According to PBEsol on HSE06 geometries, a Sc substitutional on Ge in rutile germania (charge 0, spin 1/2, about Cs symmetry, nucleus: Ge with 6 O at 1.81 to 1.95 Å, 1.95 Å from the atom with the most spin) has a germanium-73 quadrupole coupling constant (QCC) of 18.4 MHz and an atomic spin population (Voronoi partitioning) of -0.004 electrons.